Calculated properties

| Formula | System | Functional | Result |
|---|---|---|---|
| solid Ga(C11H22N3Si2)(Me)2 (C11H22N3Si2 has SMILES C[Si](C)(C)[N-]c1cccc(N[Si](C)(C)C)n1) | molecular crystal, space group P21/c, 4 formula units per primitive cell, hypothetical packing copied from the Al analogue | rev-vdW-DF2 | Ga-N bond length (avg.) 2.047 Å; Ga-C bond length (avg.) 1.978 Å; minimum intermolecular C–H distance 2.65 Å; shortest H···H contact between neighboring molecules 2.17 Å; shortest C···C contact between neighboring molecules 3.33 Å; minimum intermolecular Ga–C distance 3.88 Å |
| solid Ga(iPr-guan)3 | molecular crystal, space group P-1, 2 formula units per primitive cell, hypothetical packing copied from the In analogue | rev-vdW-DF2 | Ga-N bond length (avg.) 2.114 Å; shortest H···H contact between neighboring molecules 2.19 Å; minimum intermolecular C–H distance 2.84 Å; shortest C···C contact between neighboring molecules 3.65 Å |
| solid Ga2(NHtBu)2H4 | molecular crystal, space group Pccn, 4 formula units per primitive cell | rev-vdW-DF2 | Ga-N bond length (avg.) 2.019 Å; shortest H···H contact between neighboring molecules 1.98 Å; shortest C···C contact between neighboring molecules 3.45 Å; minimum intermolecular C–H distance 3.00 Å; minimum intermolecular Ga–C distance 4.25 Å |